DFT results

r2SCAN predicts that VIr5 [Cmmm] has an energy width ΔE of the hyperbolic window of 0.00 eV.